{"formula": "Ga2S2Se", "sg": "Imm2", "xc": "BEEF-vdW", "calculated smallest direct gap [eV]": 0.687}